Computed values

Mo substituting for Si at the asymmetric 60° grain boundary (-9 3 4)/(-5 -1 20) in C11b MoSi2 (lowest arrangement found, 1.66 antisite atoms per nm²) was studied in PBEsol + Landauer transport (remark: the same calculation in r2SCAN missed its lab check on pure metals' clean boundaries; a lower structure may exist; sensitive to the cell, as the crystal has few channels), where its area-specific resistance equals 16.3 fΩ m², its mean electron reflectance with the (-9 3 4) grain as the incident side equals 66.7 %, its mean electron reflectance with the (-5 -1 20) grain as the incident side equals 72.7 % and its Landauer conductance per unit area equals 0.04289 ×10¹⁵ S/m².
polar orthorhombic (Pca21) HfO2 with Ba on 3.12% of the cation sites and compensating vacancies on 1.56% of the O sites ((111) film at -2% biaxial strain, one quasi-random Hf31BaO63 cell, uniform polarization reversal with the polar and spacer layers swapping roles) was studied in HSE06 on r2SCAN+rVV10 geometries (remark: not checked against measurements), where its switching barrier E_b equals 50.5 meV per formula unit.
wurtzite-type AlN with antimony substituted on 4.17% of the cation sites (stress-free, one quasi-random Al46Sb2N48 cell) was studied in GGA-PBEsol, where its longitudinal sound velocity v_33^D equals 10.02 km s⁻¹.
substitutional Al on the Si site 3.1 Å below the Ni-terminated δ-Ni2Si(100) surface (axes b < a < c) was studied in rev-vdW-DF2, where its z(Al) − z(top atoms of clean surface) equals -3.09 Å, its distance of Al from the ideal lattice position equals 0.03 Å, its Al–Ni nearest-neighbour distance equals 2.36 Å, its QTAIM charge of Al equals 1.82 e and its greatest distance moved by a host atom equals 0.09 Å.
an intermediate of the gas-phase ligand exchange AlH(CH3)2 + Zn(C2H5)2 → Al(C2H5)(CH3)2 + ZnH(C2H5) (singlet, with both the old and the new bonds) was studied in ωB97X-D3(BJ), where its Zn-H bond distance (bond that forms during the reaction) equals 1.67 Å and its MBO(Zn–H) for the bond formed during the reaction equals 0.64.
Within DD-r2SCAN, a Pd dopant on a Si site in 4H-SiC (in its lowest form at each charge) (remark: not checked against measurements) is found to have an E(+/0) - E_VBM of 1.13 eV, a pressure dependence of the (+1/0) level above E_V, d(E_T − E_V)/dP of 5 meV/GPa and a linear pressure coefficient of E_CBM − ε(+1/0) of -2 meV/GPa.
Within scalar-relativistic r2SCAN, a neutral Y atom interacting with a neutral Pt atom in vacuum (lowest electronic state found, positive if the Pt end is positive) is found to have a dipole moment at a separation of 0.35 Å of -1.74 D, a dipole moment at a separation of 0.4 Å of -4.78 D, a dipole moment at a separation of 0.45 Å of -1.94 D, a dipole moment at a separation of 0.5 Å of -0.62 D, a dipole moment at a separation of 0.6 Å of -4.10 D and a dipole moment at a separation of 0.7 Å of -5.29 D.
intermetallic Pd2In3 in P-3m1 was studied in HSE (remark: not checked against measurements), where its combined area of the spin-up and spin-down Fermi surfaces equals 21.0 Å⁻², its mean Fermi velocity v_F equals 11.6 ×10⁵ m/s and its Fermi-level DOS per atom equals 0.238 states/(eV atom).
Within PBE0-D3(BJ), the gas-phase reaction SnMe3(NHtBu) → SnMe3 + NHtBu (remark: not checked against measurements) is found to have a reaction enthalpy for bond cleavage at 298 K of 284.8 kJ/mol and an entropy of reaction, ΔS_rxn (T = 298 K, P = 1 bar) of 187 J/(mol K).
Within PBE0-D3(BJ) on r2SCAN+rVV10 geometries, the reaction Si-Si + HF → Si-F + H-Si of one molecule with one Si-Si bond in silicon-rich amorphous SiN:H containing 13 at.% hydrogen (modeled as Si52N56H16) (at one 2.34 Å bond picked as typical, with the attacked Si bonded to 3 N and 1 Si, and the leaving Si to 3 N and 1 Si at angles of 94°, 101° and 129° to the bond) (remark: barely checked against measurements; the glass is a bond-switching model; other bonds change too; probably about 0.2 eV too low, to judge by coupled cluster on molecules; the highest of 2 saddles) is found to have a TS energy (relative to the isolated molecule and bare glass) of 1.83 eV and an E_a (from the molecule's lowest state next to the bond) of 2.08 eV.
Within G0W0@r2SCAN + r2SCAN relaxation energies, Ta in an interstitial position in ordered Hf0.5Zr0.5O2 in Cmmm (remark: a lower state may be missing; spin-orbit coupling matters here, and is left out; less sure for a partly filled d or f shell; the carriers may be the host's own; a charge may not be stable; the host's gap may be too narrow; not converged with the cell's size; not checked against measurements) is found to have an E(-/2-) - E_VBM of 5.07 eV and an E(2-/3-) - E_VBM of 5.19 eV.
An O atom (bonded to 1 Ga and 3 Zn; 2.97 Å from the defect) at an O vacancy holding one H (charge +1; as H on metal; the missing O was bonded to 1 Ga and 3 Zn; nearest metals Zn at 1.8 Å, Zn at 1.9 Å, Zn at 2.3 Å, Ga at 2.8 Å and Zn at 3.3 Å) in amorphous oxide with a metal composition of In:Ga:Zn = 1:3:6 was studied in HSE06 on r2SCAN geometries (remark: such values missed their lab check; a learned potential made the glass), where its ¹⁷O quadrupolar coupling constant C_Q equals 3.35 MHz.
The reaction PH2(tBu) → PH2* + tBu* (opening one of the surface's Si-Si bonds; PH2(tBu) = (tert-butyl)phosphine) on Si(100)-(2×1), with one H on each dimer atom (1.18 nm² cell) was studied in rev-vdW-DF2//r2SCAN+rVV10 (remark: r2SCAN+rVV10 missed its lab check on barriers), where its transition-state energy relative to the adsorbed state equals 2.06 eV and its ΔE‡ relative to the separated reactants equals 1.72 eV.
A Si atom (in Cl2Si; bonded to 2 Cl, and to O and Ru of the surface) of reacted SiHCl3 (split into Cl2Si (on O and Ru), H (on Ru) and Cl (on Ru)) on O-precovered Ru(0001) (0.25 ML, hcp sites, 2×2) (coverage 0.99 per nm²) was studied in PBEsol ΔSCF on r2SCAN+rVV10 geometries (remark: not checked against measurements; other products may be lower), where its ΔBE(Si 2p3/2) vs. Si bonded to H and 3 Cl in SiHCl3(g) (adsorbate-free surface work function added) equals -3.43 eV.
Within HSE, the B vacancy in c-BN (charge -2, spin 1/2, about C3v symmetry, nucleus: B with 4 N at 1.48 to 1.61 Å, 4.02 Å from the atom with the most spin, mean of 3 alike) (remark: in a test radical the isotropic part was over 25% off the all-electron value) is found to have a boron-11 hyperfine tensor eigenvalue closest to zero of -0.35 MHz, an intermediate-magnitude principal value of the ¹¹B hyperfine tensor of -0.62 MHz, a ¹¹B hyperfine tensor eigenvalue of largest magnitude of 1.64 MHz and a core spin-polarisation contribution to the ¹¹B Fermi contact term of -0.10 MHz.
Within r²SCAN, Fe substituting for Ru at the (110) antiphase boundary in intermetallic RuAl in Pm-3m (with a shift of 1/2[1-11], after sliding sideways from the ideal structure) (remark: not checked against measurements) is found to have an E_seg at the site nearest the fault plane, negative for binding of 0.291 eV and a segregation energy at the lowest-energy site near the fault (negative = bound) of -0.041 eV.
scission of surface-bound Ti(NH2)I3 into surface-bound TiI3 and NH2 on the N/Ti termination of TiN(100) was studied in harmonic transition-state theory on rev-vdW-DF2 (remark: this method missed its lab check on barriers), where its log10(k_f/s⁻¹) at 200 °C equals -4.0, its log10(k_f/s⁻¹) at 300 °C equals -0.9, its log10(k_f/s⁻¹) at 400 °C equals 1.2 and its log10 of the reverse reaction rate per site in s⁻¹ at unit coverages and 300 °C equals 10.9.
a (110) superlattice of perovskite SrTiO3 and BaZrO3 (3 and 1 cation planes in turn, stress-free, space group Pmc21, pseudocubic axes a ≤ b) was studied in LDA (remark: not checked against measurements; its symmetry isn't settled), where its lattice parameter along the a axis equals 3.924 Å, its lattice parameter b equals 3.924 Å, its unit-cell edge length c equals 3.968 Å, its volume per f.u. equals 61.10 Å^3, its average cation–anion–cation bond angle between linked octahedra equals 169.4 degrees and its largest absolute difference between a cell angle and 90° equals 0.2 degrees.
Within r²SCAN, Zn on Ga's site in wurtzite GaN in P63mc (in its lowest form at each charge) (remark: not checked against measurements) is found to have an E(0/-) - E_VBM of 0.25 eV, a pressure dependence of the (0/-1) level above E_V, d(E_T − E_V)/dP of 2 meV/GPa and a linear pressure coefficient of E_CBM − ε(0/-1) of 33 meV/GPa. Measurements on GaN (P63mc) find a defect level above the valence band of 1.42 eV (for Zn, acceptor, one of several Zn levels).
Within r2SCAN + spin-orbit coupling, fluorite-type PtGa2 in Fm-3m (r2SCAN structure) is found to have a mean Fermi velocity v_F of 11.3 ×10⁵ m/s.
the gas-phase electron-impact ion-pair formation C4H2 + e⁻ → C2H⁺ + C2H⁻ + e⁻ (parent molecule: butadiyne) was studied in CCSD(T)//ωB97X-D3(BJ) (remark: not checked against measurements), where its 0 K thermochemical threshold energy equals 15.54 eV.
the gas-phase electron-impact dissociative ionization SiF2(NH2) + e⁻ → F⁺ + SiF(NH2) + 2e⁻ was studied in B2GP-PLYP-D3(BJ)//ωB97X-D3(BJ) (remark: not checked against measurements), where its 0 K thermochemical threshold energy equals 21.91 eV.
Within HSE06-D3(BJ)//r2SCAN+rVV10, the reaction WF6 → WF5* + F* at a full inhibitor layer of bis(dimethylamino)dimethylsilane (bound by SiMe2(NMe2)2 + H* → SiC4H12N* + C2H7N; 1.8 per nm²) on non-crystalline Al2O3 with 7.2 surface OH groups per square nanometer (1.11 nm² cell) (remark: not checked against measurements; a product has no bond to the surface, and might desorb; a surface atom is drawn up, over an unknown barrier; one patch of a glass that a learned potential made; other bonds change too; the slab has a lower form) is found to have a reaction energy to the adsorbed products, relative to the separated reactants of -2.36 eV.
Within transition-state theory on rev-vdW-DF2//r2SCAN+rVV10, bis(tert-butylimido)bis(dimethylamido)molybdenum adsorbed on a full inhibitor layer of ethanol (bound by EtOH → C2H5O* + ½ H2; 5.9 per nm²), less one molecule per cell, on bare Mo(110) (1.54 nm² cell, gas at 10 Pa) (remark: not checked against measurements; the reference layer relaxed to a lower form; with estimated vibrations) is found to have a base-10 logarithm of the equilibrium fractional coverage of the intact adsorbate at 250 °C, without reactions of -10.4.